| Crystal | Case | Theory | Remark | Gain ΔN_s in sphere-integrated s-state occupation, referenced to the same atom in the defect-free system |
|---|---|---|---|---|
| amorphous In-Ga-Zn-O (In:Ga:Zn = 2:1:2) | Zn atom (with a share of the trapped electrons; neighbours O at 1.98 and 2.07 Å; nearest metal Zn at 2.41 Å; 2.55 Å from the defect) at an O vacancy holding one H (charge -1; as H on metal; the missing O was bonded to 2 In and 2 Zn; nearest metals In at 2.2 Å, In at 2.2 Å, Zn at 2.5 Å, Zn at 2.9 Å and Zn at 3.0 Å) | r2SCAN | a learned potential made the glass; it may ionize in a larger cell; metals trap two of the electrons, and in HSE06 such forms are almost never as stable as charge +1; includes a lasting rearrangement of the glass | 0.17 |
| amorphous In2O3 | In atom (with a share of the trapped electrons; neighbours O at 2.10, 2.12, 2.18 and 2.30 Å; nearest metal In at 2.87 Å; 5.38 Å from the defect) at interstitial H (charge -1; as a hydroxyl; nearest metals In at 2.6 Å, In at 2.7 Å, In at 3.0 Å, In at 3.1 Å and In at 3.2 Å) | r2SCAN | a learned potential made the glass; it may ionize in a larger cell; metals trap two of the electrons, and in HSE06 such forms are almost never as stable as charge +1; includes a lasting rearrangement of the glass | 0.07 |
| InGaZnO4 quenched into the amorphous state at 270 K ps⁻¹ | Zn atom (with a share of the trapped electrons; neighbours O at 1.92, 1.93 and 2.03 Å; nearest metal In at 2.65 Å; 4.23 Å from the defect) at interstitial H (charge -1; as a hydroxyl; nearest metals Ga at 2.5 Å, Zn at 2.6 Å, Zn at 2.7 Å, In at 2.7 Å and Zn at 2.8 Å) | r2SCAN | a learned potential made the glass; it may ionize in a larger cell; metals trap two of the electrons, and in HSE06 such forms are almost never as stable as charge +1; includes a lasting rearrangement of the glass | 0.06 |
| amorphous In-Ga-Zn-O (In:Ga:Zn = 10:1:1) | In atom (with a share of the trapped electrons; neighbours O at 2.15, 2.21, 2.24, 2.27 and 2.42 Å; nearest metal In at 3.20 Å; 1.81 Å from the defect) at an O vacancy (charge 0; the missing O was bonded to 3 In; nearest metals In at 1.8 Å, In at 1.8 Å, In at 3.0 Å, In at 3.2 Å and In at 3.5 Å) | r2SCAN | a learned potential made the glass | 0.05 |